Calculated properties

Cd3Zn3SeTe5 [P3m1], +3% uniaxial strain along [0001] by r²SCANh -> theoretical bandgap 1.13 eV
GaBP2 [R3m], (10-10)-plane biaxial strain: +1% by HSE06 -> theoretical bandgap 1.06 eV